Within HSE06 ΔSCF on r2SCAN+rVV10 geometries, a surface C atom (bonded to 3 H, and to C of the adsorbate; 2.2 Å above the adsorbate-free surface's top heavy atom) beside reacted hexafluorobutadiene (split into C5H3F5 (with CH3 from the slab, with no bond to the surface) and F (on Si)) on CH₃-terminated amorphous SiO₂ (4.1 Si-CH₃ nm⁻²) (adsorption density 0.69 nm⁻²) (remark: its lab check passed, but had no case like this; one small patch, and a learned potential made the glass; other products may be lower) is found to have an E_B(C 1s) (adsorbate-free surface E_vac = 0, calibrated to one experimental line) of 290.87 eV.

Within r2SCAN-D4//ωB97X-D3(BJ), the gas-phase ion-pair formation e⁻ + ZnH(SiMe3) → Zn(SiMe3)⁺ + H⁻ + e⁻ (remark: not checked against measurements) is found to have a thermochemical threshold E_th(0 K) of 8.49 eV.